Simulation summary

| formula | symmetry | system | method | result | experimental value |
|---|---|---|---|---|---|
| rock salt cadmium monoxide | - | - | DFT (r2SCAN) | bulk modulus B_0 149 GPa | bulk modulus 140 GPa |
| Gd16Cu15BO48 | C2/m | - | DFT (r2SCAN) | E_form -2.21 eV atom⁻¹ | - |
| Ba5Ho8Mn4O21 | I4/m | (110) surface | r²SCAN+U | adsorption energy of atomic hydrogen on a surface anion 0.49 eV | - |
| Bi2Te3O12 | C2/c | - | hybrid DFT (HSE06) | calculated band gap E_g 3.77 eV | - |